DFT results

At the DFT-HSE06 level, Bi_P in Ta3AsP2 (P-6m2) (1 in 8) shows a density of states within about 0.4 eV of the Fermi level of 0.137 states/eV per atom. According to WC, Co substituting for Ni (site 1 of 3) in MnFe5Ni6 (P4/mmm) (16.7% Co) has a density of states within about 0.4 eV of the Fermi level of 0.966 states/eV per atom, a spin polarisation near the Fermi level of -50.60 %, a net spin moment of the cell of 22.08 μB and a largest spin moment on one atom of 3.370 μB. At the DFT-PBEsol level, Cd substituting for Al in Pd2CuAl4 (P4/mmm) (1 in 16) shows a density of states within about 0.4 eV of the Fermi level of 0.309 states/eV per atom. At the SCAN+rVV10 level, Ir substituting for Fe (8-fold site) in Fe5Si3 (P63/mcm) (1 in 20) shows a density of states within about 0.4 eV of the Fermi level of 0.626 states/eV per atom, a spin polarisation near the Fermi level of -54.77 %, a net spin moment of the cell of 34.01 μB and a largest spin moment on one atom of 2.208 μB. According to r2SCAN+SOC, Sc_Ca in Au2CaSr2 (P4/mbm) (1 in 6) has a density of states within about 0.4 eV of the Fermi level of 0.623 states/eV per atom. At the DFT-r2SCAN level, neutral V_Ca in Ni3CoCa2P4 (P-4m2) (40-atom cell) shows a density of states within about 0.4 eV of the Fermi level of 0.464 states/eV per atom, a spin polarisation near the Fermi level of -2.13 % and a largest spin moment on one atom of 1.407 μB. At the DFT-PBEsol level, Ag2Ti (P6/mmm) shows a density of states within about 0.4 eV of the Fermi level of 0.798 states/eV per atom. At the mTASK level, neutral Ag_La (14-fold site) in InAg2La5 (I4/mcm) (32-atom cell) shows a density of states within about 0.4 eV of the Fermi level of 0.907 states/eV per atom.